Computed values

Q: What does SevenNet-l3i5 (machine-learned potential) give for Fe₂Ni₃Pt (P4/mmm)?
A: The volume is 12.0 Å^3/atom.

Task: estimate the r²SCAN result for Co₄HfNbSi₄ (Cmmm).
Answer: volume 12.8 Å^3/atom